First-principles data

formula & space group & system & theory & computed band gap E_g [eV] \\
\hline
HgZnSSe & No. 160 & -1.5% biaxial strain in the (0001) plane, other dimensions held & GGA-PBEsol & 0.00 \\